Simulation summary

Compound  Symmetry  Theory  Result
Li₂ThS₃  C2/m, monoclinic  r2SCAN meta-GGA  Li–S nearest-neighbor distance 2.73 angstrom; Th–S nearest-neighbor distance 2.77 angstrom
Hf₂RuIn  P4/mmm, tetragonal  r2SCAN meta-GGA  lightness in the CIE L*a*b* color space 78; CIELAB a* 1; colour coordinate b* 0.00; CIELAB chroma C* 1
C14H17NO3  P-1  r2SCAN+rVV10  calculated Eg 2.56 eV
Tl₃SbO₇  Cmcm, orthorhombic  r2SCAN meta-GGA  thallium 6s occupation number per atom 0.8; centroid of the occupied Tl 6s PDOS (EF = 0) -5.29 eV; thallium 6p occupation number per atom 0.7; centroid of the occupied Tl 6p PDOS (EF = 0) -2.99 eV; antimony 5s occupation number per atom 0.7; centroid of the occupied Sb 5s PDOS (EF = 0) -7.97 eV
Li₃Sr₂C₆O₆N₆F  P6₃/m, hexagonal  r2SCAN meta-GGA  C–O nearest-neighbor distance 1.28 angstrom; C–N nearest-neighbor distance 1.35 angstrom; Li–F nearest-neighbor distance 1.91 angstrom; Sr–F nearest-neighbor distance 2.60 angstrom
GaAlSn  P2₁/m, monoclinic  r2SCAN meta-GGA  optical dielectric constant (real part, 633 nm) -42; ε″(633 nm) 27
Ca₂Pd₂Pt₂As₃  I4̄m2, tetragonal  r2SCAN meta-GGA  Pt–As nearest-neighbor distance 2.39 angstrom; Pd–As nearest-neighbor distance 2.56 angstrom; Ca–As nearest-neighbor distance 3.18 angstrom
Cs2KCu2Cl6  C2/m  r2SCAN+rVV10  μ_Cu 0.34 μ_B